formula & space group & case & method & remark & result \\
\hline
Sr$_{2}$As$_{2}$O$_{2}$Se$_{3}$ & C2/m, No. 12 & lattice parameters set to Sr$_{2}$Sb$_{2}$O$_{2}$Se$_{3}$ values & HSE06 & - & computed energy gap 1.28 eV \\
V$_{3}$Hf$_{4}$Ga & Pmmm, No. 47 & - & PBEsol & - & formation energy 0.01 eV atom⁻¹ \\
SrGa$_{2}$ & P6/mmm, No. 191 & +1.5% [1$\bar{1}$00] uniaxial strain & LAK & - & mean atomic volume 26.8 Å3/atom \\
Hf$_{6}$AlGaN$_{2}$ & Amm2, No. 38 & +0.8% [001] uniaxial strain & r2SCAN & - & lattice parameter a 8.736 Å; unit-cell edge length b 3.308 Å; cell length c 11.38 Å; density 12.08 g/cm³; average nearest-neighbor distance 2.353 Å; shortest Hf–neighbor distance in the first coordination shell 2.236 Å \\
La$_{2}$Te$_{2}$S & R$\bar{3}$m, No. 166 & +1.5% (0001) biaxial strain & r2SCAN+D3(BJ) & - & hole effective mass m$_{h}$* harmonically averaged over directions 1.475 m0; strain energy per atom 3.018 meV/atom; mean in-plane stress (negative in compression) 0.901 GPa \\
Ni$_{3}$AuIn$_{2}$ & P6/mmm, No. 191 & -2.4% (0001) biaxial strain & r2SCAN & - & strain perpendicular to the (0001) plane 1.633 % \\
Nb4V2Mo3 & P-3m1 & +2% biaxial strain in the (0001) plane & HSE06 & - & density of states within about 0.2 eV of the Fermi energy 0.776 states/eV per atom \\
NbPt$_{3}$S$_{3}$Se$_{5}$ & P3m1, No. 156 & - & HSE06+D3(BJ) & - & computed energy gap 0.00 eV \\
BaLaFeO$_{4}$ & I4mm, No. 107 & - & HSE06 & - & highest spin moment of any atom 4.179 Bohr magnetons \\
C$_{2}$H$_{6}$N$_{10}$O$_{2}$ & P$\bar{1}$, No. 2 & +1% (001) biaxial strain & HSE06+D3 & - & computed lowest direct band-gap energy E$_{dir}$ 4.743 eV; strain energy per atom 0.057 meV/atom; mean in-plane stress (negative in compression) 0.544 GPa \\
stannite ZnCu$_2$GeS$_4$ & - & +4.5% shear deformation between [001] and [100] & PET-MAD-S 1.6 (machine-learned potential) & - & strain energy per atom 5.042 meV/atom; σ$_{shear}$ 2.030 GPa \\
Cu$_{3}$As$_{2}$O$_{8}$ & P$\bar{1}$, No. 2 & -2.25% uniaxial deformation along [100], cell otherwise fixed & HSE06 & not the ground state & highest spin moment of any atom 0.788 Bohr magnetons; strain energy per atom 2.961 meV/atom; uniaxial stress σ (positive in tension) -3.426 GPa \\
PdAg2Zn2 & R-3m & - & PBEsol & - & spectral reflectance at 589 nm 75.23 %; refractive index at 589 nm 1.172; extinction coefficient at 589 nm 3.768; refractive index at 193 nm 1.312; extinction coefficient at 193 nm 1.498 \\
BiGa$_{2}$FeO$_{6}$ & R3, No. 146 & - & MACE-MPA-0 (machine-learned potential) & not the ground state & bulk elastic modulus 142 GPa \\
Y$_{4}$ZrN$_{5}$ & I4/m, No. 87 & - & PBEsol & without LO-TO splitting & highest optical phonon frequency at Γ 500 cm^-1 \\
BaHSeBr & P6$_{3}$mc, No. 186 & - & N12 & - & hole effective mass m$_{h}$* harmonically averaged over directions 1.801 m0; polycrystalline shear modulus in the Voigt-Reuss-Hill approximation 3.71 GPa; polycrystalline Young's modulus (Hill) 10.29 GPa; elastic stiffness constant C$_{11}$ 21.48 GPa; elastic stiffness constant C$_{12}$ 19.33 GPa \\